First-principles data

| compound | theory | remark | result |
|---|---|---|---|
| Fm-3m MgO(100) on I4/m Ga2Te5(121) | r2SCAN+rVV10 | - | work of separation 0.485 J/m²; shortest distance across 1.95 Å; interface dipole -1.51 eV |
| InGaAs (In fraction 0.75)/In0.125Al0.8125Ga0.0625As0.5625Sb0.4375 heterostructure, strained to InP (001) | HSE06+SOC | - | electron barrier from the first layer into the second 1.07 eV; hole barrier from the first layer into the second 0.0342 eV; theoretical first layer's gap 0.448 eV; theoretical second layer's gap 1.55 eV |
| film of cubic CoSi(111) on hexagonal AlN(0001)B, lattice match 2 | r2SCAN+rVV10 with HSE06 band edges | this method failed a lab check: a barrier's change between two metals on one substrate | electron barrier 2.66 eV; hole barrier 2.98 eV |
| 6H SiC(0001)B/rhombohedral ScCl3(0001) interface | r2SCAN+rVV10 with HSE06 band edges | - | valence offset (film less substrate) 3.06 eV; conduction offset (film less substrate) 0.822 eV |